We ran DFT (LDA) on tetragonal InTe (indium telluride) (I4/mcm) and found that its formation energy from the elements is -0.27 eV per atom. In the lab, it shows a formation enthalpy of -17.2 kcal/mol (298 K).
We ran DFT-PBEsol on tetragonal HfCoB2 (hafnium cobalt boride) (I-4m2) and found that its formation energy from the elements is -0.50 eV per atom.
When rhombohedral MnNiTe2 (manganese nickel telluride) (R-3m) is calculated with optB88-vdW (remark: doubtful), the formation energy from the elements is -0.02 eV per atom.
When rhombohedral GeSn6C7 (R3m) is calculated with optB88-vdW, the formation energy from the elements is 1.10 eV per atom.
We ran DFT-PBE on monoclinic K4AgAuP2 (potassium silver gold phosphide) (C2/m) (C2/m order with 33% unlike pairs) (remark: doubtful: it includes the strain energy of another functional's geometry) and found that its formation energy from the elements is -0.43 eV per atom.
We ran DFT-PBE on rhombohedral BaHfC2 (barium hafnium carbide) (R3m) (remark: doubtful: it includes the strain energy of another functional's geometry) and found that its formation energy from the elements is 0.68 eV per atom.
We ran DFT-r2SCAN on tetragonal K5NI2 (P4/mmm) (remark: doubtful: it includes the strain energy of another functional's geometry) and found that its formation energy from the elements is -0.65 eV per atom.
We ran DFT (LDA) on cubic CdHgNi4O8 (cadmium mercury nickel oxide) (F-43m) and found that its formation energy from the elements is -0.99 eV per atom.